{"compound": "Mg2WPt9", "space_group": "P4/mmm", "method": "r²SCAN", "elastic shear modulus [GPa]": 100, "modulus of elasticity in tension [GPa]": 263}
{"compound": "barium cobalt oxide Ba3Co2O9", "space_group": "R-3c, #167", "method": "r²SCAN", "elastic shear modulus [GPa]": 38, "modulus of elasticity in tension [GPa]": 98}
{"compound": "titanium carbide Ti8C5", "space_group": "R-3m, #166", "method": "PBEsol", "elastic shear modulus [GPa]": 123, "modulus of elasticity in tension [GPa]": 301}
{"compound": "LaNb7O12", "space_group": "P21/c", "method": "r²SCAN+rVV10", "elastic shear modulus [GPa]": 98, "modulus of elasticity in tension [GPa]": 251}
{"compound": "PrGeO", "space_group": "R-3m", "method": "r²SCAN+rVV10", "elastic shear modulus [GPa]": 54, "modulus of elasticity in tension [GPa]": 137}
{"compound": "Hf4C3N", "space_group": "R-3m, #166", "method": "r²SCAN", "elastic shear modulus [GPa]": 201, "modulus of elasticity in tension [GPa]": 476}
{"compound": "iron arsenide FeAs4", "space_group": "C2221, #20", "method": "r²SCAN", "elastic shear modulus [GPa]": 87, "modulus of elasticity in tension [GPa]": 207}
{"compound": "cadmium manganese oxide CdMn2O4", "space_group": "I41/amd, #141", "method": "r²SCAN+U", "elastic shear modulus [GPa]": 39, "modulus of elasticity in tension [GPa]": 106}